Computed values

When a surface Co atom (bonded to 9 Co, and to C and Al of the adsorbate; 0.1 Å above the adsorbate-free surface's top heavy atom) beside the adsorbed product of the step AlMe* → Al* + Me* (earlier: AlMe3 monomer dissociates at its bond to Me, then the fragment gives Me to the face) on bare Co(0001) (coverage 1.19 per nm²) is calculated with PBEsol ΔSCF on r²SCAN+rVV10 geometries (remark: its lab check passed, but had no case like this; its calibration, in a metal, may not carry over; the product may have lower forms; about the mean of a spin-split line), the E<sub>B</sub>(Co 2p3/2) (E<sub>F</sub> = 0, calibrated to one experimental line) is 778.15 eV.